Crystal	Space group	Case	Theory	Remark	Result
rhombohedral HfZr2V2N5	R-3m	neutral N monovacancy (v_N) (next to 3 V and 3 Zr), pure-element reservoirs, 40-atom supercell	r2SCAN meta-GGA	doubtful	formation energy 1.05 eV
hexagonal Sc4GaGeC2 (11-20)	P-6m2	8.2-Å-thick slab	MACE-MPA-0 (machine-learned potential)	-	surface energy per unit area 1.32 J m-2
rhombohedral MnSnIn4S8	R3m	neutral In monovacancy (V_In) (6-fold site), periodic cell with 28 atoms	r2SCAN meta-GGA	not the ground state	density of states N(E) averaged over approximately E_F ± 0.4 eV 0.105 states/eV per atom; near-E_F spin polarization 7.96 %; cell spin magnetic moment 9.854 μ_B; maximum atom-resolved spin moment 4.465 μ_B
monoclinic K2H2VOF5	C2/c	neutral vanadium monovacancy (v_V), periodic cell with 44 atoms	DFT (PBEsol)	-	cell spin magnetic moment 3 μ_B; maximum atom-resolved spin moment 0.848 μ_B